Relaxed structures from a DFT study of Li on Ga's site at the threading edge (a-type) dislocation in GaN (P63mc)

They can include metastable forms and reference structures, such as a clean host or a free molecule. Learned potentials proposed many of the starting structures, and made any amorphous part.

The defect in the dipole's cell (Ga339LiN340), relaxed in r2SCAN:
680
Lattice="27.1054 0 -0.0001 1.511 27.6512 -0.0001 0 0 10.3674" pbc="T T T"
Ga 17.973 9.797 0.003
Ga 21.075 9.761 0.003
Ga 24.168 9.841 0.003
Ga 14.91 9.94 0.001
Ga 27.198 10.042 0.001
Ga 11.895 10.13 0
Ga 19.519 12.528 0.007
Ga 22.582 12.551 0.007
Ga 16.495 12.686 0.003
Ga 25.592 12.759 0.002
Ga 13.5 12.894 0
Ga 1.448 13.055 -0.001
Ga 21.039 15.237 0.01
Ga 18.051 15.41 0.006
Ga 24.023 15.455 0.005
Ga 15.076 15.66 0.003
Ga 26.986 15.763 0.003
Ga 12.08 15.864 0.001
Ga 2.898 15.974 0.001
Ga 9.048 16.017 0.001
Ga 5.971 16.057 0
Ga 19.641 18.082 0.005
Ga 22.423 18.102 0.005
Ga 16.72 18.412 0.008
Ga 25.343 18.474 0.009
Ga 13.699 18.607 0.001
Ga 1.275 18.685 0.002
Ga 10.624 18.749 0.001
Ga 4.379 18.798 0
Ga 7.508 18.817 0
Ga 18.801 21.163 0.005
Ga 23.261 21.19 0.005
Li 21.035 23.722 0.007
N 5.213 7.799 1.95
N 17.978 9.811 1.948
N 21.079 9.773 1.947
N 24.172 9.854 1.946
N 14.908 9.956 1.948
N 11.879 10.148 1.945
N 27.212 10.056 1.944
N 3.036 10.379 1.923
N 8.944 10.422 1.923
N 5.989 10.653 1.899
N 19.527 12.55 1.942
N 22.575 12.572 1.941
N 16.507 12.705 1.944
N 25.58 12.776 1.942
N 13.512 12.918 1.946
N 1.435 13.07 1.938
N 10.535 13.139 1.938
N 4.438 13.296 1.929
N 7.528 13.317 1.929
N 21.038 15.269 1.93
N 18.056 15.427 1.939
N 24.015 15.472 1.938
N 15.09 15.686 1.947
N 26.969 15.784 1.944
N 12.092 15.882 1.943
N 2.884 15.992 1.94
N 9.06 16.034 1.94
N 5.97 16.071 1.939
N 19.599 18.09 1.922
N 22.461 18.111 1.922
N 16.709 18.438 1.949
N 25.35 18.496 1.949
N 13.693 18.622 1.945
N 1.279 18.697 1.944
N 4.381 18.802 1.944
N 7.511 18.822 1.945
N 10.627 18.758 1.945
N 18.656 21.138 1.95
N 23.403 21.16 1.95
N 15.508 21.301 1.946
N 26.567 21.343 1.946
N 12.322 21.447 1.95
N 2.675 21.483 1.95
N 19.522 1.528 1.959
N 16.187 1.59 1.964
N 22.865 1.576 1.964
N 12.815 1.747 1.962
N 26.257 1.727 1.961
N 2.564 1.911 1.964
N 9.421 1.927 1.964
N 5.996 2.089 1.97
N 17.881 4.276 1.958
N 21.167 4.261 1.958
N 24.478 4.336 1.959
N 14.584 4.373 1.959
N 0.735 4.496 1.961
N 11.241 4.538 1.962
N 4.171 4.71 1.969
N 7.818 4.729 1.97
N 19.525 7.005 1.953
N 22.736 7.027 1.954
N 16.323 7.072 1.954
N 25.959 7.144 1.954
N 13.12 7.215 1.955
N 2.095 7.363 1.951
N 9.892 7.416 1.952
N 6.782 7.81 1.95
N 9.117 21.537 1.951
N 5.899 21.55 1.951
N 17.516 23.873 1.973
N 24.558 23.889 1.973
N 14.133 24.062 1.96
N 27.962 24.08 1.96
N 4.202 24.223 1.957
N 10.807 24.211 1.958
N 7.508 24.268 1.957
N 19.347 26.46 1.971
N 22.721 26.46 1.971
N 15.936 26.636 1.962
N 26.148 26.635 1.961
N 2.449 26.815 1.96
N 12.551 26.816 1.96
N 5.834 26.968 1.962
N 9.18 26.969 1.963
N 21.032 23.625 2.127
Ga 17.852 0.662 2.585
Ga 21.193 0.661 2.585
Ga 14.474 0.824 2.589
Ga 24.586 0.821 2.589
Ga 0.89 1.001 2.59
Ga 11.086 1.004 2.59
Ga 4.31 1.172 2.587
Ga 7.682 1.174 2.587
Ga 16.217 3.432 2.59
Ga 19.521 3.369 2.588
Ga 22.833 3.416 2.59
Ga 12.881 3.586 2.59
Ga 26.188 3.562 2.59
Ga 2.486 3.75 2.594
Ga 9.499 3.769 2.593
Ga 5.997 3.967 2.594
Ga 17.908 6.113 2.591
Ga 21.136 6.097 2.591
Ga 14.685 6.213 2.591
Ga 24.377 6.17 2.591
Ga 0.532 6.329 2.59
Ga 11.449 6.377 2.589
Ga 3.821 6.531 2.59
Ga 8.176 6.553 2.591
Ga 19.519 8.837 2.595
Ga 16.4 8.908 2.595
Ga 22.652 8.858 2.596
Ga 25.762 8.975 2.596
Ga 13.323 9.055 2.595
Ga 1.703 9.185 2.596
Ga 10.292 9.246 2.595
Ga 4.613 9.554 2.588
Ga 7.38 9.571 2.587
Ga 17.976 11.635 2.597
Ga 21.059 11.593 2.598
Ga 24.137 11.678 2.597
Ga 14.944 11.795 2.595
Ga 27.155 11.894 2.593
Ga 11.946 11.997 2.592
Ga 3.01 12.198 2.591
Ga 8.974 12.242 2.59
Ga 5.989 12.408 2.59
Ga 19.507 14.354 2.6
Ga 22.582 14.375 2.6
Ga 16.496 14.532 2.595
Ga 25.587 14.602 2.594
Ga 13.524 14.765 2.592
Ga 1.44 14.899 2.593
Ga 10.531 14.97 2.591
Ga 4.448 15.1 2.593
Ga 7.508 15.121 2.592
Ga 21.037 17.037 2.599
Ga 18.046 17.233 2.597
Ga 24.026 17.277 2.597
Ga 15.13 17.532 2.594
Ga 26.939 17.621 2.595
Ga 12.118 17.721 2.591
Ga 2.861 17.816 2.592
Ga 5.953 17.893 2.591
Ga 9.054 17.858 2.591
Ga 19.824 19.851 2.587
Ga 22.236 19.872 2.586
Ga 16.984 20.274 2.589
Ga 25.083 20.326 2.589
Ga 13.865 20.459 2.584
Ga 28.218 20.525 2.585
Ga 4.306 20.632 2.587
Ga 10.695 20.591 2.586
Ga 7.506 20.653 2.587
Ga 19.228 22.964 2.585
Ga 22.841 22.981 2.586
Ga 15.774 23.136 2.581
Ga 26.309 23.174 2.582
Ga 2.563 23.317 2.586
Ga 12.435 23.284 2.585
Ga 5.866 23.387 2.587
Ga 9.145 23.374 2.586
Ga 21.032 25.513 2.577
Ga 17.609 25.717 2.579
Ga 24.465 25.73 2.579
Ga 14.208 25.9 2.586
Ga 27.886 25.915 2.586
Ga 4.169 26.065 2.587
Ga 7.507 26.113 2.587
Ga 10.838 26.055 2.587
N 17.912 6.125 4.545
N 21.13 6.111 4.545
N 14.709 6.217 4.543
N 24.353 6.181 4.543
N 0.451 6.324 4.539
N 11.534 6.366 4.54
N 3.564 6.492 4.519
N 8.438 6.512 4.52
N 19.517 8.839 4.54
N 16.403 8.904 4.539
N 22.646 8.859 4.539
N 13.341 9.043 4.537
N 25.745 8.968 4.536
N 1.665 9.168 4.531
N 10.334 9.225 4.532
N 4.541 9.541 4.5
N 7.455 9.558 4.5
N 17.968 11.627 4.536
N 21.058 11.589 4.537
N 24.143 11.67 4.535
N 14.939 11.782 4.536
N 27.159 11.882 4.534
N 11.944 11.979 4.535
N 3.005 12.194 4.523
N 8.98 12.237 4.523
N 5.99 12.373 4.511
N 19.501 14.342 4.53
N 22.59 14.364 4.53
N 16.495 14.525 4.534
N 25.59 14.596 4.533
N 13.52 14.747 4.537
N 1.444 14.89 4.532
N 10.525 14.959 4.532
N 4.453 15.084 4.527
N 7.501 15.105 4.527
N 21.04 17.006 4.513
N 18.088 17.242 4.526
N 23.989 17.287 4.526
N 15.154 17.517 4.54
N 26.918 17.611 4.538
N 12.124 17.708 4.538
N 2.854 17.806 4.536
N 9.051 17.848 4.536
N 5.949 17.885 4.535
N 20.242 19.854 4.535
N 21.82 19.867 4.535
N 17.141 20.248 4.547
N 24.929 20.303 4.547
N 13.91 20.449 4.545
N 28.176 20.52 4.544
N 4.294 20.633 4.543
N 10.706 20.588 4.544
N 7.504 20.654 4.543
N 2.561 23.329 4.549
N 12.435 23.292 4.55
N 5.865 23.399 4.548
N 9.145 23.384 4.548
N 17.844 0.704 4.555
N 21.201 0.705 4.555
N 14.468 0.853 4.553
N 24.591 0.855 4.553
N 0.892 1.031 4.554
N 11.084 1.029 4.554
N 4.316 1.205 4.558
N 7.676 1.205 4.558
N 19.52 3.396 4.551
N 22.833 3.444 4.551
N 16.216 3.456 4.551
N 12.887 3.604 4.551
N 26.182 3.586 4.551
N 2.474 3.767 4.558
N 9.512 3.781 4.558
N 5.997 4.028 4.57
N 19.186 22.94 4.582
N 22.884 22.961 4.582
N 15.773 23.129 4.551
N 26.31 23.171 4.551
N 21.033 25.602 4.582
N 17.599 25.746 4.551
N 24.475 25.762 4.55
N 14.204 25.92 4.552
N 27.889 25.942 4.551
N 4.174 26.091 4.552
N 7.507 26.133 4.552
N 10.832 26.077 4.553
Ga 4.887 7.715 5.084
Ga 7.112 7.731 5.085
Ga 19.522 1.547 5.183
Ga 16.192 1.61 5.181
Ga 22.859 1.6 5.181
Ga 12.822 1.768 5.18
Ga 26.249 1.752 5.18
Ga 2.557 1.934 5.18
Ga 9.428 1.946 5.179
Ga 5.997 2.121 5.177
Ga 17.883 4.285 5.18
Ga 21.163 4.272 5.18
Ga 24.467 4.349 5.179
Ga 14.593 4.382 5.178
Ga 0.713 4.506 5.176
Ga 11.264 4.544 5.175
Ga 4.124 4.734 5.182
Ga 7.868 4.752 5.182
Ga 19.523 7.004 5.182
Ga 22.721 7.027 5.181
Ga 16.334 7.068 5.181
Ga 25.913 7.141 5.179
Ga 13.167 7.208 5.178
Ga 1.948 7.35 5.178
Ga 10.043 7.401 5.178
Ga 17.973 9.797 5.186
Ga 21.075 9.761 5.187
Ga 24.168 9.841 5.187
Ga 14.911 9.94 5.184
Ga 27.198 10.042 5.185
Ga 11.896 10.13 5.183
Ga 3.015 10.375 5.178
Ga 8.97 10.417 5.178
Ga 5.992 10.576 5.166
Ga 19.519 12.529 5.191
Ga 22.583 12.551 5.191
Ga 16.496 12.687 5.187
Ga 25.592 12.759 5.186
Ga 13.501 12.896 5.184
Ga 1.447 13.057 5.183
Ga 10.528 13.126 5.183
Ga 4.454 13.267 5.182
Ga 7.516 13.288 5.181
Ga 21.039 15.236 5.194
Ga 18.051 15.411 5.19
Ga 24.023 15.456 5.189
Ga 15.078 15.664 5.186
Ga 26.983 15.768 5.186
Ga 12.081 15.866 5.185
Ga 2.897 15.976 5.185
Ga 9.048 16.017 5.184
Ga 5.97 16.058 5.184
Ga 19.643 18.08 5.191
Ga 22.421 18.099 5.192
Ga 16.729 18.422 5.191
Ga 25.333 18.484 5.192
Ga 13.702 18.61 5.186
Ga 1.272 18.688 5.187
Ga 10.626 18.75 5.184
Ga 4.378 18.798 5.184
Ga 7.508 18.818 5.184
Ga 18.83 21.15 5.192
Ga 23.233 21.174 5.193
Ga 15.572 21.301 5.179
Ga 26.506 21.348 5.18
Ga 2.656 21.493 5.18
Ga 9.119 21.544 5.181
Ga 12.34 21.452 5.18
Ga 5.893 21.56 5.181
Ga 21.033 23.727 5.196
Ga 17.521 23.91 5.184
Ga 24.553 23.93 5.185
Ga 14.141 24.083 5.179
Ga 27.954 24.107 5.18
Ga 4.2 24.245 5.179
Ga 10.808 24.23 5.179
Ga 7.508 24.286 5.18
Ga 19.35 26.498 5.188
Ga 22.718 26.5 5.188
Ga 15.945 26.663 5.181
Ga 26.139 26.667 5.181
Ga 2.444 26.844 5.18
Ga 12.555 26.84 5.18
Ga 5.836 26.994 5.179
Ga 9.177 26.993 5.179
N 19.522 1.525 7.147
N 16.187 1.59 7.145
N 22.865 1.576 7.145
N 12.813 1.748 7.145
N 26.258 1.728 7.144
N 2.565 1.912 7.147
N 9.42 1.927 7.147
N 17.882 4.275 7.142
N 21.166 4.261 7.142
N 24.478 4.336 7.142
N 14.584 4.373 7.143
N 0.735 4.497 7.145
N 11.241 4.538 7.145
N 19.525 7.005 7.137
N 22.735 7.027 7.137
N 16.323 7.072 7.138
N 25.959 7.144 7.137
N 13.12 7.215 7.138
N 2.095 7.363 7.134
N 9.892 7.416 7.135
N 5.213 7.799 7.133
N 6.782 7.81 7.134
N 17.978 9.811 7.131
N 21.079 9.773 7.131
N 24.172 9.854 7.13
N 14.908 9.956 7.132
N 11.879 10.148 7.128
N 27.212 10.056 7.127
N 3.036 10.379 7.107
N 8.944 10.422 7.107
N 5.989 10.653 7.083
N 19.527 12.55 7.125
N 22.575 12.572 7.125
N 16.507 12.705 7.128
N 25.58 12.777 7.126
N 13.512 12.918 7.129
N 1.435 13.07 7.121
N 10.535 13.139 7.122
N 4.438 13.296 7.113
N 7.528 13.317 7.113
N 21.038 15.27 7.114
N 18.056 15.428 7.123
N 24.015 15.473 7.122
N 15.09 15.685 7.13
N 26.969 15.784 7.127
N 12.092 15.882 7.127
N 2.884 15.992 7.123
N 9.06 16.034 7.123
N 5.97 16.071 7.123
N 19.599 18.093 7.108
N 22.461 18.115 7.108
N 16.708 18.437 7.129
N 25.351 18.496 7.129
N 13.693 18.622 7.128
N 1.279 18.696 7.127
N 4.381 18.802 7.128
N 7.511 18.822 7.128
N 10.627 18.758 7.128
N 18.652 21.128 7.119
N 23.407 21.151 7.12
N 15.507 21.3 7.131
N 26.567 21.342 7.131
N 12.322 21.447 7.133
N 2.675 21.483 7.133
N 9.116 21.537 7.134
N 5.899 21.55 7.134
N 17.496 23.882 7.139
N 24.578 23.898 7.139
N 14.129 24.062 7.139
N 27.966 24.081 7.139
N 4.203 24.223 7.14
N 10.806 24.211 7.14
N 7.508 24.268 7.14
N 19.333 26.461 7.148
N 22.735 26.461 7.148
N 15.931 26.638 7.145
N 26.153 26.637 7.144
N 2.45 26.815 7.143
N 12.55 26.816 7.143
N 5.834 26.968 7.146
N 9.18 26.969 7.146
N 5.996 2.089 7.154
N 4.171 4.71 7.153
N 7.818 4.729 7.154
N 21.032 23.632 7.178
Ga 17.848 0.662 7.784
Ga 21.197 0.661 7.784
Ga 14.472 0.826 7.774
Ga 24.588 0.823 7.774
Ga 0.891 1.001 7.774
Ga 11.085 1.005 7.774
Ga 4.31 1.172 7.771
Ga 7.682 1.174 7.771
Ga 16.216 3.432 7.775
Ga 19.521 3.368 7.776
Ga 22.834 3.416 7.775
Ga 12.881 3.587 7.774
Ga 26.189 3.563 7.774
Ga 2.486 3.75 7.777
Ga 9.499 3.769 7.777
Ga 5.997 3.967 7.778
Ga 17.908 6.113 7.776
Ga 21.136 6.097 7.776
Ga 14.685 6.213 7.774
Ga 24.377 6.171 7.775
Ga 0.533 6.329 7.773
Ga 11.449 6.377 7.773
Ga 3.821 6.531 7.774
Ga 8.176 6.553 7.775
Ga 19.52 8.837 7.779
Ga 16.4 8.908 7.779
Ga 22.652 8.858 7.779
Ga 25.761 8.975 7.78
Ga 13.323 9.055 7.778
Ga 1.703 9.185 7.779
Ga 10.292 9.246 7.778
Ga 4.613 9.554 7.771
Ga 7.38 9.571 7.771
Ga 17.976 11.636 7.781
Ga 21.059 11.593 7.782
Ga 24.137 11.678 7.781
Ga 14.944 11.795 7.778
Ga 27.155 11.894 7.777
Ga 11.946 11.997 7.775
Ga 3.01 12.198 7.775
Ga 8.974 12.242 7.774
Ga 5.989 12.408 7.774
Ga 19.507 14.354 7.784
Ga 22.581 14.376 7.783
Ga 16.496 14.532 7.779
Ga 25.587 14.602 7.778
Ga 13.524 14.764 7.776
Ga 1.44 14.898 7.776
Ga 10.53 14.97 7.775
Ga 4.448 15.1 7.777
Ga 7.508 15.121 7.776
Ga 21.037 17.039 7.784
Ga 18.046 17.233 7.781
Ga 24.026 17.278 7.781
Ga 15.129 17.531 7.777
Ga 26.94 17.62 7.778
Ga 12.117 17.72 7.775
Ga 2.861 17.816 7.776
Ga 5.953 17.893 7.775
Ga 9.054 17.858 7.775
Ga 19.822 19.854 7.784
Ga 22.238 19.875 7.784
Ga 16.979 20.269 7.781
Ga 25.087 20.321 7.782
Ga 13.863 20.458 7.769
Ga 28.221 20.524 7.771
Ga 4.307 20.631 7.771
Ga 10.695 20.591 7.77
Ga 7.506 20.652 7.771
Ga 19.147 22.947 7.823
Ga 22.921 22.967 7.823
Ga 15.759 23.137 7.774
Ga 26.323 23.174 7.774
Ga 2.566 23.317 7.769
Ga 12.432 23.284 7.769
Ga 5.867 23.387 7.77
Ga 9.145 23.374 7.77
Ga 21.033 25.553 7.828
Ga 17.599 25.721 7.779
Ga 24.476 25.734 7.779
Ga 14.205 25.9 7.772
Ga 27.889 25.916 7.772
Ga 4.17 26.065 7.771
Ga 7.507 26.113 7.77
Ga 10.837 26.055 7.77
N 17.827 0.72 9.745
N 21.217 0.721 9.745
N 14.463 0.856 9.737
N 24.596 0.858 9.737
N 0.894 1.033 9.737
N 11.081 1.031 9.738
N 4.316 1.206 9.742
N 7.675 1.206 9.742
N 19.52 3.398 9.735
N 16.211 3.462 9.735
N 22.838 3.45 9.735
N 12.885 3.606 9.735
N 26.184 3.587 9.734
N 2.475 3.768 9.741
N 9.511 3.782 9.742
N 17.912 6.126 9.729
N 21.13 6.112 9.729
N 14.707 6.219 9.727
N 24.354 6.184 9.727
N 0.452 6.325 9.723
N 11.533 6.367 9.723
N 3.564 6.492 9.703
N 8.438 6.513 9.704
N 19.517 8.839 9.723
N 16.403 8.904 9.722
N 22.646 8.859 9.723
N 13.341 9.043 9.72
N 25.745 8.968 9.719
N 1.665 9.168 9.714
N 10.333 9.225 9.715
N 4.541 9.54 9.684
N 7.455 9.558 9.684
N 17.968 11.627 9.72
N 21.058 11.589 9.72
N 24.143 11.669 9.718
N 14.939 11.781 9.72
N 27.16 11.881 9.717
N 11.943 11.979 9.719
N 3.006 12.193 9.706
N 8.98 12.236 9.707
N 5.99 12.373 9.694
N 19.501 14.341 9.714
N 22.59 14.363 9.714
N 16.495 14.523 9.718
N 25.591 14.595 9.716
N 13.518 14.744 9.721
N 1.446 14.887 9.715
N 10.524 14.959 9.716
N 4.454 15.083 9.711
N 7.501 15.104 9.711
N 21.039 17.007 9.697
N 18.086 17.239 9.71
N 23.99 17.284 9.71
N 15.146 17.508 9.723
N 26.925 17.602 9.721
N 12.121 17.706 9.722
N 2.857 17.804 9.719
N 9.05 17.847 9.72
N 5.95 17.885 9.719
N 20.237 19.857 9.726
N 21.823 19.871 9.726
N 17.115 20.222 9.735
N 24.954 20.277 9.735
N 13.9 20.445 9.729
N 28.185 20.515 9.728
N 4.297 20.632 9.727
N 10.702 20.587 9.727
N 7.504 20.653 9.726
N 19.017 22.898 9.722
N 23.052 22.925 9.722
N 15.73 23.131 9.738
N 26.352 23.173 9.737
N 2.573 23.329 9.732
N 12.423 23.292 9.733
N 5.868 23.399 9.731
N 9.142 23.384 9.731
N 17.591 25.747 9.743
N 21.034 25.704 9.727
N 24.484 25.765 9.742
N 14.198 25.923 9.736
N 27.895 25.944 9.736
N 4.176 26.092 9.736
N 7.507 26.134 9.735
N 10.83 26.078 9.737
N 5.997 4.029 9.754
Ga 4.887 7.715 10.268
Ga 7.112 7.731 10.269
Ga 5.992 10.575 10.35
Ga 19.522 1.54 10.358
Ga 16.188 1.613 10.364
Ga 22.863 1.603 10.364
Ga 12.82 1.768 10.363
Ga 26.25 1.753 10.364
Ga 2.558 1.935 10.363
Ga 9.427 1.947 10.363
Ga 5.997 2.121 10.361
Ga 17.882 4.284 10.363
Ga 21.164 4.271 10.363
Ga 14.591 4.384 10.362
Ga 24.469 4.351 10.362
Ga 0.714 4.507 10.359
Ga 11.263 4.544 10.359
Ga 4.124 4.734 10.365
Ga 7.867 4.752 10.366
Ga 19.523 7.003 10.365
Ga 22.722 7.027 10.365
Ga 16.334 7.068 10.364
Ga 25.914 7.142 10.363
Ga 13.166 7.209 10.361
Ga 1.949 7.35 10.362
Ga 10.043 7.401 10.362
Ga 3.015 10.375 10.362
Ga 8.97 10.417 10.361
Ga 10.527 13.125 10.366
Ga 4.454 13.267 10.365
Ga 7.516 13.288 10.365
Ga 15.563 21.299 10.358
Ga 26.514 21.346 10.358
Ga 2.66 21.493 10.364
Ga 9.118 21.544 10.365
Ga 12.336 21.452 10.363
Ga 5.894 21.56 10.364
Ga 17.504 23.894 10.36
Ga 24.571 23.915 10.36
Ga 14.126 24.083 10.364
Ga 27.968 24.108 10.364
Ga 4.205 24.246 10.363
Ga 10.803 24.23 10.363
Ga 7.508 24.286 10.364
Ga 19.383 26.481 10.355
Ga 22.685 26.484 10.355
Ga 15.947 26.662 10.363
Ga 26.137 26.667 10.363
Ga 2.446 26.845 10.364
Ga 12.553 26.841 10.364
Ga 5.837 26.995 10.363
Ga 9.176 26.994 10.363
